monoclinic Ca2AgAu3 (space group Cm, monoclinic) / DFT-r2SCAN / L* 81 / a* -7 / b* coordinate in CIELAB colour space 0.00 / chroma (C*ab) 7
monoclinic LaAuSn2 (space group P21/m, monoclinic) / DFT-r2SCAN / minimum gold–tin bond distance d_min 2.69 Å / minimum lanthanum–gold bond distance d_min 3.20 Å
Ca2Mg15In2 (space group R-3m) / DFT-r2SCAN / small-sphere absorption in water over the 400–700 nm range 8.4 μm²/μm³ / small-sphere absorption in water over the 700–1350 nm range 2.3 μm²/μm³
monoclinic C5H4BrCl2CuN (space group C2/c, monoclinic) / r2SCAN+rVV10 / calculated electronic band gap 1.31 eV
Nb3IrPt2 (space group P4/mmm) / DFT-r2SCAN (remark: metallic, and in good metals electrons carry most of the heat) / Wiedemann–Franz estimate of κe at T = 300 K 45 W m⁻¹ K⁻¹ / K/G 2.15 / P-wave velocity VP 5.29 km s⁻¹ / vt 2.83 km s⁻¹ / average speed of sound 3.16 km s⁻¹ / Debye temperature (ΘD) 373 K / lower limit of lattice thermal conductivity 0.96 W m⁻¹ K⁻¹
orthorhombic samarium(III) fluoride (SmF3) (space group Pnma, orthorhombic) / r2SCAN shifted to the HSE06 gap / long-wavelength limit of the optical refractive index n∞ 1.58 / high-frequency dielectric constant 2.51 / real part of the complex refractive index at 589 nm 1.59 / Δn (long-wavelength limit) 0.031 / optical anisotropy Δn (589 nm) 0.032 / Abbe no. 98 [lab value: SmF3 (phase not stated): refractive index 1.595 (at 589 nm, only one index listed)]
rhombohedral Ca4Zn3Ga (space group R-3m, rhombohedral) / DFT-r2SCAN / shear modulus 25.4 GPa / Young's modulus E 62.4 GPa / negative ratio of transverse to axial strain 0.23 / density 3.63 g/cc / inverse volume compressibility 38.1 GPa / universal anisotropic index 1.1
tetragonal SrAu3Be (space group P4/nmm, tetragonal) / DFT-r2SCAN / small-sphere absorption in water over the 400–700 nm range 21 μm²/μm³ / small-sphere absorption in water over the 700–1350 nm range 5.6 μm²/μm³
tetragonal Zr2ON2 (space group I4/mmm, tetragonal) / DFT-r2SCAN / electric field gradient Vzz at Zr 1.29 ×10²¹ V/m² / η of the EFG at Zr 0.00 / magnitude of the Zr quadrupole coupling constant 5.51 MHz / position of the highest-frequency peak in the zirconium NQR spectrum 1.65 MHz / electric field gradient Vzz at O 0.125 ×10²¹ V/m² / η of the EFG at O 0.00
orthorhombic EuAuSn (space group Imm2, orthorhombic) / DFT-r2SCAN / N(EF) 0.50 per eV per atom
triclinic C16H15AgN4O3S (space group P-1, triclinic) / r2SCAN+rVV10 shifted to the HSE06 gap / 589 nm refractive index for polarization 21° off the c-axis 1.75 / refractive index for 589 nm light polarised at an angle of 47° to the a-axis 1.82 / refractive index for 589 nm light polarised at an angle of 43° to the a-axis 1.92
tetragonal TiRhIn5 (space group P4/mmm, tetragonal) / DFT-r2SCAN / occupation n_3d per Ti atom 3.0 / titanium 3d band centre (filled states only, Fermi level at zero) -1.51 eV / occupation n_4d per Rh atom 8.5 / rhodium 4d band centre (filled states only, Fermi level at zero) -2.68 eV / occupation n_5s per In atom 1.0 / indium 5s band centre (filled states only, Fermi level at zero) -6.25 eV
monoclinic Rb2Ag2PaTe4 (space group C2/m, monoclinic) / r2SCAN+rVV10 / Pa-projected spin moment magnitude from a calculation with spin-orbit coupling 0.98 Bohr magnetons
CaPd2SiAs (space group I4mm) / DFT-r2SCAN (remark: metallic, and in good metals electrons carry most of the heat) / Wiedemann–Franz estimate of κe at T = 300 K 25 W m⁻¹ K⁻¹ / K/G 2.96 / P-wave velocity VP 4.88 km s⁻¹ / vt 2.36 km s⁻¹ / average speed of sound 2.65 km s⁻¹ / Debye temperature (ΘD) 301 K / lower limit of lattice thermal conductivity 0.78 W m⁻¹ K⁻¹
hexagonal ZrNi2Zn (space group P63/mmc, hexagonal) / DFT-r2SCAN / calculated electronic band gap 0.00 eV
rhombohedral Ba2Ni2Ir (space group R-3m, rhombohedral) / r2SCAN+rVV10 / magnitude of the Ni quadrupole coupling constant 6.52 MHz / position of the highest-frequency peak in the nickel NQR spectrum 3.26 MHz
monoclinic Bi6MgO7(PO4)2 (space group C2, monoclinic) / DFT-r2SCAN / splitting of the top two valence bands 0.00 eV
monoclinic Ba4Mg3Zn2 (space group C2/m, monoclinic) / DFT-r2SCAN / volume 37.6 Å^3/atom
LiFeSe4O10 (space group Pnc2) / r2SCAN+U / energy separation to the next valence band of the same spin 0.06 eV
triclinic NaBiH2F8 (space group P-1, triclinic) / r2SCAN+rVV10 / electron band mass 1.60 m_0
Ba2RhIr (space group Amm2) / DFT-r2SCAN / spectral reflectance R(λ) at 450 nm 46 % / spectral reflectance R(λ) at 550 nm 46 % / spectral reflectance R(λ) at 633 nm 45 % / spectral reflectance R(λ) at 650 nm 44 %
rhombohedral CaIn8Bi6 (space group R-3, rhombohedral) / r2SCAN+rVV10 / electric field gradient Vzz at Ca 0.76 ×10²¹ V/m² / η of the EFG at Ca 0.00 / magnitude of the Ca quadrupole coupling constant 0.746 MHz / position of the highest-frequency peak in the calcium NQR spectrum 0.160 MHz / electric field gradient Vzz at Bi -21.9 ×10²¹ V/m² / η of the EFG at Bi 0.31
In2VBr5 (space group Fmm2) / r2SCAN+U+rVV10 / E_above_hull 180 meV/atom / density 4.08 g/cc
triclinic C28H26N4NiO10 (space group P-1, triclinic) / r2SCAN+rVV10 / electron band mass 10.00 m_0
hexagonal LaC8 (space group P6/mmm, hexagonal) / DFT-r2SCAN (remark: metallic, and in good metals electrons carry most of the heat) / K/G 1.73 / P-wave velocity VP 9.19 km s⁻¹ / vt 5.25 km s⁻¹ / average speed of sound 5.83 km s⁻¹ / Debye temperature (ΘD) 774 K / lower limit of lattice thermal conductivity 2.2 W m⁻¹ K⁻¹
Sn3As2P (space group I4/mmm) / DFT-r2SCAN / absorptive part of the interband relative permittivity at 0.5 eV 8.0 / absorptive part of the interband relative permittivity at 0.75 eV 3.0 / absorptive part of the interband relative permittivity at 1 eV 2.1 / absorptive part of the interband relative permittivity at 1.25 eV 3.7 / absorptive part of the interband relative permittivity at 1.5 eV 12 / absorptive part of the interband relative permittivity at 2 eV 53
LaAu2Ga2Sn (space group P-3m1) / DFT-r2SCAN / small-sphere absorption in water over the 400–700 nm range 15 μm²/μm³ / small-sphere absorption in water over the 700–1350 nm range 3.5 μm²/μm³
cubic K2NpHfO6 (space group Fm-3m, cubic) / r2SCAN+U / Np-projected spin moment magnitude from a calculation with spin-orbit coupling 0.97 Bohr magnetons
Fr2Rb5O2Br3 (space group I4/mmm) / r2SCAN+rVV10 / average Fr Bader charge 0.79 e / average Rb Bader charge 0.79 e / average O Bader charge -1.50 e / average Br Bader charge -0.85 e
orthorhombic BaTiOF4 (space group Pbcm, orthorhombic) / r2SCAN shifted to the HSE06 gap / long-wavelength limit of the optical refractive index n∞ 1.73 / high-frequency dielectric constant 2.99 / real part of the complex refractive index at 589 nm 1.76 / Δn (long-wavelength limit) 0.110 / optical anisotropy Δn (589 nm) 0.127 / Abbe no. 37
cubic Fr2NaEuI6 (space group Fm-3m, cubic) / r2SCAN+rVV10 / DOS at the Fermi level (SOC included) 0.54 per eV per atom
orthorhombic manganese aluminum oxide (MnAl2O4) (space group Imma, orthorhombic) / r2SCAN+U / calculated Eg (direct) 2.24 eV